DFT results

tetragonal CsAu4Ga4 [I4/m, #87] | DFT-r2SCAN | net transport spin polarization along the majority-spin direction: 0.00 % | ħω_p,max − ħω_p,min: 0.89 eV
rhombohedral Ti7N [R-3, #148] | DFT-r2SCAN (remark: the magnetic order is undecided) | total magnetic moment per atom: 0.04 μB per atom
orthorhombic Rb2LiTaO4 [Cmc21, #36] | r²SCANh | total magnetic moment per atom: 0.00 μB per atom
rhombohedral Mo3P2Te2 [R3m, #160] | r²SCAN+D4 | volume: 18.9 Å3/atom
rhombohedral Rb10Pt9S14(0001) [R3m, #160] | DFT-r2SCAN (remark: may be polar) | surface energy σ: 0.15 J/m²
tetragonal BaTe3 (barium tritelluride) [P-421m, #113] | r²SCAN+rVV10 | enthalpy of formation: -1.08 eV atom⁻¹
cubic Ba4GeAs4 [P-43n, #218] | DFT-HSE06 | calculated Eg: 1.47 eV
hexagonal WMoSe2S2 [P-6m2, #187], carriers: holes | a thermal average over PBEsol's bands (fitted to HSE06's, with spin-orbit coupling) | conductivity effective mass of holes from the HSE06 band structure: 0.594 m₀